Simulation summary

* InGaZnO4 in a low-density amorphous state at 4.75 g/cm³, O atom (bonded to 2 Ga and 1 Zn; 3.43 Å from the defect) at an O vacancy (charge 0; the missing O was bonded to 2 In, 1 Ga and 1 Zn; nearest metals Ga at 2.0 Å, Zn at 2.5 Å, In at 2.6 Å, In at 2.9 Å and Zn at 3.3 Å): r2SCAN meta-GGA (remark: not checked against measurements; a learned potential made the glass; with the core hole its sign may differ) initial-state O 1s core-level shift (CLS) from the mean O binding energy in the defect-free film 0.40 eV, defect-induced initial-state shift in the O 1s binding energy of the same atom -0.11 eV